[PBEsol] NiSbSe (space group P213), neutral Ni-on-Se antisite, 24-atom cell: density of states within about 0.4 eV of the Fermi level = 0.534 states/eV per atom
[PBEsol] PdPtSi (space group Pm): density of states within about 0.4 eV of the Fermi level = 0.193 states/eV per atom
[LDA] awaruite (Ni3Fe): density of states within about 0.4 eV of the Fermi level = 0.981 states/eV per atom, spin polarisation near the Fermi level = -55.51 %, largest spin moment on one atom = 2.813 μB [measured: ordered moment 3.1 μB (single crystal, for Fe, 300 K, atomically ordered, neutron scattering)]
[r²SCAN] orthorhombic HfSnTe4 (space group Imma), Cl dopant on a Te site (next to 2 Hf and 1 Sn), 12.5% Cl doping: density of states within about 0.4 eV of the Fermi level = 0.308 states/eV per atom
[optB88-vdW] orthorhombic Ti2NbRu3 (space group Cmmm) (remark: doubtful): density of states within about 0.4 eV of the Fermi level = 0.641 states/eV per atom
[revPBE] hexagonal Mg2In (space group P-62m), Au dopant on a Mg site (12-fold site), 16.7% Au doping: density of states within about 0.4 eV of the Fermi level = 0.367 states/eV per atom
[PBEsol] rhombohedral YbTlSSe (space group R3m): density of states within about 0.4 eV of the Fermi level = 1.316 states/eV per atom
[PBEsol] hexagonal RbAu4In6 (space group P-6m2), Cu dopant on an Au site (9-fold site), 12.5% Cu doping: density of states within about 0.4 eV of the Fermi level = 0.330 states/eV per atom
[r2SCAN+SOC] orthorhombic Nb3CN2 (space group Amm2), vanadium dopant on a Nb site (next to 6 N), 16.7% V doping (remark: doubtful: the average over energy may be far from the value at the Fermi level itself, and can even change the other way): density of states within about 0.4 eV of the Fermi level = 0.426 states/eV per atom
[PBE] PtGe2 (space group Pnnm), neutral Pt vacancy, 24-atom cell: density of states within about 0.4 eV of the Fermi level = 0.386 states/eV per atom
[PBEsol] CoNi (space group R-3m), neutral Ni vacancy, 32-atom cell: density of states within about 0.4 eV of the Fermi level = 1.197 states/eV per atom, spin polarisation near the Fermi level = -68.49 %, net spin moment of the cell = 36.64 μB, largest spin moment on one atom = 1.762 μB
[r²SCAN] InGaTe2 (space group Pm), Cd substituting for In (site 1 of 3), 8.33% Cd: density of states within about 0.4 eV of the Fermi level = 0.356 states/eV per atom
[r²SCAN] monoclinic Si3CGe2 (space group Cm), B dopant on a C site (site 2 of 2), 8.33% B doping: density of states within about 0.4 eV of the Fermi level = 0.081 states/eV per atom
[PBE+D3(BJ)+SOC] SrLa2In (space group Fm-3m): density of states within about 0.4 eV of the Fermi level = 1.137 states/eV per atom
[TPSS] Cr2WMoN4 (space group P3m1): density of states within about 0.4 eV of the Fermi level = 0.586 states/eV per atom
[RPBE] L10 CuNi (space group P4/mmm) (remark: doubtful): density of states within about 0.4 eV of the Fermi level = 1.171 states/eV per atom, spin polarisation near the Fermi level = -32.59 %, largest spin moment on one atom = 0.265 μB
[r2SCAN+D3(BJ)] NbSnS3Se (space group Cm): density of states within about 0.4 eV of the Fermi level = 0.236 states/eV per atom
[r2SCAN+rVV10] hexagonal ZrTaN2 (space group P-6m2): density of states within about 0.4 eV of the Fermi level = 0.358 states/eV per atom
[r²SCAN] TaNbW2S8, sheet: density of states within about 0.4 eV of the Fermi level = 0.394 states/eV per atom
[PBEsol] B2 CoFe, neutral Co vacancy, periodic cell with 32 atoms (remark: doubtful): density of states within about 0.4 eV of the Fermi level = 0.701 states/eV per atom, spin polarisation near the Fermi level = -53.22 %
[r2SCAN+D4] InGaAsSb (space group R3m), Se substituting for As, 25% Se: density of states within about 0.4 eV of the Fermi level = 0.151 states/eV per atom
[PBEsol] tetragonal SrPtGe3 (space group I4mm), neutral Pt vacancy, periodic cell with 25 atoms: density of states within about 0.4 eV of the Fermi level = 0.337 states/eV per atom
[PBEsol+D3(BJ)] fluorite-type Al2Cu: density of states within about 0.4 eV of the Fermi level = 0.276 states/eV per atom
[PBE] Nb2AlC MAX phase: density of states within about 0.4 eV of the Fermi level = 0.385 states/eV per atom